NaLi$_{2}$Ti$_{3}$H$_{3}$F$_{18}$ (space group P1, no. 1)
functional: r²SCAN
bulk modulus: 13 GPa

NiAlBO4 (space group Pnma)
functional: r2SCAN+U
shear modulus: 123 GPa
Young's modulus: 308 GPa

Mn$_{7}$As$_{3}$ (space group I4/mmm, no. 139)
functional: r2SCAN+rVV10
largest atomic moment: 3.93 μB
magnetisation: 0.00 T
size of the spin polarisation at Fermi level: 0.00 %
lead of parallel spins over the best other order: -134 meV per magnetic atom

BaMn$_{3}$S$_{4}$ (space group Cmc2$_{1}$, no. 36)
functional: r²SCAN
largest atomic moment: 4.26 μB
magnetisation: 0.00 T
lead of parallel spins over the best other order: -162 meV per magnetic atom

Ga2NbO5 (space group P21/m)
functional: r²SCAN
remark: the magnetic order is undecided
net magnetic moment: 0.12 μB per atom

LaMnNiSi2 (space group P4/nmm)
functional: r²SCAN
net magnetic moment: 0.00 μB per atom

SnSbTe (space group R-3m, no. 166)
functional: r2SCAN+rVV10
volume: 34.4 Å³ per atom

Fe2OCl4 (space group Cmc21)
functional: r2SCAN+U+rVV10
largest atomic moment: 3.57 μB
magnetisation: 0.00 T
lead of parallel spins over the best other order: -201 meV per magnetic atom